First-principles data

Ti2Zn3Ga (space group Pmm2)
functional: PBEsol
polycrystalline P-wave velocity: 5.861 km/s
speed of sound (shear waves, polycrystal): 3.503 km/s
Debye temperature from elastic constants: 471.1 K

InAlGa2As2Sb2 (space group Pm)
functional: PET-OMAD-S (machine-learned potential)
polycrystalline P-wave velocity: 4.159 km/s
speed of sound (shear waves, polycrystal): 2.284 km/s
Debye temperature from elastic constants: 252.7 K

ScAg5 (space group F-43m)
functional: SevenNet-0 (machine-learned potential)
polycrystalline P-wave velocity: 3.752 km/s
speed of sound (shear waves, polycrystal): 1.582 km/s
Debye temperature from elastic constants: 198.5 K

ordered AlSb0.25As0.75 (space group P-43m)
functional: PET-OMat-S+D3(BJ) (machine-learned potential)
polycrystalline P-wave velocity: 5.415 km/s
speed of sound (shear waves, polycrystal): 2.998 km/s
Debye temperature from elastic constants: 343.3 K

HfRu2Ge (space group Fm-3m)
functional: r2SCAN
polycrystalline P-wave velocity: 5.553 km/s
speed of sound (shear waves, polycrystal): 3.009 km/s
Debye temperature from elastic constants: 405.6 K

TaNiCo4 (space group F-43m)
functional: EAM (force field)
polycrystalline P-wave velocity: 4.963 km/s
speed of sound (shear waves, polycrystal): 2.463 km/s
Debye temperature from elastic constants: 357.2 K

Ba2ErPO6 (space group Fm-3m)
functional: MACE-MPA-0 (machine-learned potential)
polycrystalline P-wave velocity: 5.804 km/s
speed of sound (shear waves, polycrystal): 3.408 km/s
Debye temperature from elastic constants: 478.4 K

LaY2Cu3O6 (space group C2/m)
functional: PBEsol
polycrystalline P-wave velocity: 5.595 km/s
speed of sound (shear waves, polycrystal): 2.475 km/s
Debye temperature from elastic constants: 330.9 K

Zn2PdPt3Si4 (space group C2)
functional: PBEsol
polycrystalline P-wave velocity: 4.855 km/s
speed of sound (shear waves, polycrystal): 2.438 km/s
Debye temperature from elastic constants: 324.0 K

La3ZnCd (space group Cmcm)
functional: HSE06
polycrystalline P-wave velocity: 3.214 km/s
speed of sound (shear waves, polycrystal): 1.851 km/s
Debye temperature from elastic constants: 194.4 K

CaMg2SeS2 (space group Immm)
functional: PBEsol
polycrystalline P-wave velocity: 6.218 km/s
speed of sound (shear waves, polycrystal): 3.672 km/s
Debye temperature from elastic constants: 445.1 K

Ni3RhZr8 (space group P422)
functional: PBEsol
polycrystalline P-wave velocity: 4.642 km/s
speed of sound (shear waves, polycrystal): 1.796 km/s
Debye temperature from elastic constants: 231.1 K

BaSrMg4In2Ga2 (space group Amm2)
functional: HSE06
polycrystalline P-wave velocity: 4.187 km/s
speed of sound (shear waves, polycrystal): 2.520 km/s
Debye temperature from elastic constants: 275.8 K

Mo3Cu (space group Pm-3n)
functional: PBEsol
polycrystalline P-wave velocity: 6.283 km/s
speed of sound (shear waves, polycrystal): 3.261 km/s
Debye temperature from elastic constants: 447.2 K

Mg4Cd2Te5Se (space group P1)
functional: PBEsol
polycrystalline P-wave velocity: 3.555 km/s
speed of sound (shear waves, polycrystal): 1.689 km/s
Debye temperature from elastic constants: 177.4 K

MgB2Se3S (space group Cm)
functional: PBEsol
polycrystalline P-wave velocity: 4.073 km/s
speed of sound (shear waves, polycrystal): 2.370 km/s
Debye temperature from elastic constants: 293.3 K

Sc2Hf2O7 (space group Fd-3m)
functional: SevenNet-l3i5 (machine-learned potential)
polycrystalline P-wave velocity: 6.333 km/s
speed of sound (shear waves, polycrystal): 3.451 km/s
Debye temperature from elastic constants: 498.2 K

Ba2ZrPdO6 (space group Fm-3m)
functional: LC-ωPBE
polycrystalline P-wave velocity: 6.903 km/s
speed of sound (shear waves, polycrystal): 3.996 km/s
Debye temperature from elastic constants: 556.1 K

TiAuGa (space group F-43m)
functional: MACE-MPA-0 (machine-learned potential)
polycrystalline P-wave velocity: 3.699 km/s
speed of sound (shear waves, polycrystal): 1.294 km/s
Debye temperature from elastic constants: 164.3 K

HgZnCd2Te4 (space group Pmm2)
functional: PBEsol
polycrystalline P-wave velocity: 3.180 km/s
speed of sound (shear waves, polycrystal): 1.582 km/s
Debye temperature from elastic constants: 165.5 K

In6PSb4As (space group C2)
functional: PET-MAD-S 1.6 (machine-learned potential)
polycrystalline P-wave velocity: 3.741 km/s
speed of sound (shear waves, polycrystal): 2.004 km/s
Debye temperature from elastic constants: 209.7 K

NbV3Ni4 (space group I4mm)
functional: PBEsol
polycrystalline P-wave velocity: 5.982 km/s
speed of sound (shear waves, polycrystal): 2.580 km/s
Debye temperature from elastic constants: 376.1 K

Ba2Al3GaTe8 (space group P-42m)
functional: PBEsol
polycrystalline P-wave velocity: 2.953 km/s
speed of sound (shear waves, polycrystal): 1.687 km/s
Debye temperature from elastic constants: 172.7 K

ordered Mo0.75W0.25O2 (space group Pm-3m)
functional: PBEsol
polycrystalline P-wave velocity: 7.574 km/s
speed of sound (shear waves, polycrystal): 4.090 km/s
Debye temperature from elastic constants: 635.2 K